| Compound | Symmetry | System | Functional | Remark | Huang Rhys factor (charge -2, from the geometry of charge -3) | Effective phonon energy (charge -2, along the -2/-3 configuration coordinate) [meV] | Effective phonon energy (charge -3, along the -2/-3 configuration coordinate) [meV] | Emission width at 0 K (hole capture at charge -3) [eV] |
|---|---|---|---|---|---|---|---|---|
| α-quartz silicon(IV) oxide | P3₂21, No. 154 | palladium substitutional on silicon (PdSi), total magnetic moment 0 μB for q = -2 and 1 μB for q = -3 | r2SCAN | a lower electronic state was found; an unsure charge correction; one vibration describes it poorly; one charge would lose its carrier to a band; a lower state was found; such values missed their lab check | 100 | 23 | 24 | 0.53 |